- Ge dangling-bond defect (three Si nearest neighbors) near the interface of SiO2 with (001)-oriented relaxed Si0.75Ge0.25, 0.5 Å into the Si0.75Ge0.25 from interface 2, total charge 0, reaction: Ge• + H2O → Ge-OH + H: HISS (remark: one path at one site in one model; the released atom ends up bonded, not free; not checked against measurements) energy of the initial state relative to the neutral dangling bond alone and H2O in the gas -0.13 eV, energy of the transition state relative to the neutral dangling bond alone and H2O in the gas 1.95 eV